First-principles data

ZrNbFe2As2 (Pmn2_1) | SCAN (remark: doubtful: it includes the strain energy of another functional's geometry) | E_f -0.60 eV atom⁻¹
Mg6Te5Se (C2/m) | HSE | E_f -1.03 eV atom⁻¹
Zn2In2S5 (R3m) | PET-OMAD-S+D3(BJ) (machine-learned potential) | E_f -0.70 eV atom⁻¹
ordered Hf3.5Zr0.5SiC2 (Cm) | PET-MAD-S 1.6 (machine-learned potential) | E_f -0.94 eV atom⁻¹
K3InBr4 (I4/mmm) | PET-OMAD-S (machine-learned potential) | E_f -1.55 eV atom⁻¹
Sc8BiSbTe6 (Fmm2) | GGA-PBEsol | E_f -1.15 eV atom⁻¹
La2Pt2Mg (P4/mbm) | HSE (remark: doubtful: it includes the strain energy of another functional's geometry) | E_f -1.08 eV atom⁻¹
Nb2WSi6 (C222) | MACE-MPA-0 (machine-learned potential) | E_f -0.48 eV atom⁻¹
La5InSc2O12 (P1) | r²SCAN | E_f -3.52 eV atom⁻¹
GeBi3O7 (C222_1) | r²SCAN | E_f -1.35 eV atom⁻¹
BaVS3 (Cmc21) | AM05 (remark: doubtful: it includes the strain energy of another functional's geometry) | E_f -1.48 eV atom⁻¹
Pd2Sn4Sb (R-3m) | r²SCAN | E_f -0.22 eV atom⁻¹
Zr3S2Te3Se (P1) | SOGGA11 (remark: doubtful: it includes the strain energy of another functional's geometry) | E_f -1.27 eV atom⁻¹
Au7In3 (P-3c1) | r²SCAN | E_f -0.17 eV atom⁻¹
Sc3Co2Pd (P4/mmm) | DFT-LDA (remark: doubtful: it includes the strain energy of another functional's geometry) | E_f -0.55 eV atom⁻¹
Ti2Al3 (P4/m) | PET-OMat-S (machine-learned potential) | E_f -0.43 eV atom⁻¹
PtCu5 (C2/m) | DFT-LDA (remark: doubtful: it includes the strain energy of another functional's geometry) | E_f -0.03 eV atom⁻¹
HfGaAl (P4/nmm) | HSE (remark: doubtful: it includes the strain energy of another functional's geometry) | E_f -0.44 eV atom⁻¹
Mg3HfZr2Ni3 (Amm2) | DFT-LDA (remark: doubtful: it includes the strain energy of another functional's geometry) | E_f -0.19 eV atom⁻¹
ordered SrNiSn0.5Si1.5 (Cm) | GGA-PBEsol | E_f -0.54 eV atom⁻¹
Bi2VSbO8 (I-4) | HSE | E_f -1.57 eV atom⁻¹
Sr3Ca3HfO8 (C2/m) | MACE-MPA-0 (machine-learned potential) | E_f -3.14 eV atom⁻¹
FeRu2Sn3 (Imma) | MS-B86bl (remark: doubtful: it includes the strain energy of another functional's geometry) | E_f -0.16 eV atom⁻¹
Ba2SrInGaSn2 (P1) | MS0 (remark: doubtful: it includes the strain energy of another functional's geometry) | E_f -0.65 eV atom⁻¹